As measured, HfB2 (P6/mmm) has a work function of 3.54 eV (extrapolated to 0 K from linear high-temperature dependence). Calculations on the (11-20) surface of AlB2-type HfB2 (space group P6/mmm) (9.4 Å film) with LDA yield a work function Φ of 4.56 eV.
With r²SCAN, we obtain for ordered AgBr0.25Cl0.75 (space group P-43m) a formation enthalpy of -0.57 eV/atom.
With r²SCAN, we obtain for a neutral interstitial boron atom in In3Pt2Mg (space group R3m) (24-atom supercell) a density of states within about 0.4 eV of the Fermi energy of 0.383 states/eV per atom.
Calculations on Ni3Co6VTa2 (space group R3m) with GGA-PBEsol yield a density of states within about 0.4 eV of the Fermi energy of 0.836 states/eV per atom, a spin polarisation near the Fermi level of -15.68 %, a maximum atom-resolved spin moment of 0.346 μ_B and an energy of mixing ΔE_mix (reference states: VCo2Ni and TaCo2Ni, both in space group R-3m) of 14.73 meV per atom.
With GGA-PBEsol, we obtain for a (10-10)-oriented surface of moncheite (PtTe2) (t_film = 14.0 Å) an average nearest-neighbor distance of 2.649 Å, a slab thickness d between the centres of the outermost atoms of 12.56 Å and a shortest interatomic contact of 2.635 Å.
Calculations on the (11-20) surface of WC-type NbN (space group P-6m2) (5.9 Å film) with RPBE (remark: doubtful: it includes the strain energy of another functional's geometry) yield a surface energy of 2.58 J/m^2.
With GGA-PBEsol, we obtain for Hf8C5 (space group R-3m) a cell volume per atom of 14.9 Å³ per atom.
With GGA-PBE, we obtain for the PtNa2C2 (11-20) surface (space group P-3m1) (t_film = 9.1 Å) a surface energy of 0.41 J/m^2.